Formula  Symmetry  System  Method  Maximum first-shell bond length around sulfur [angstrom]  Average Poisson strain [%]
HfS3  P21/m  +2% uniaxial strain along [100]  HSE06+D3  2.734  -0.253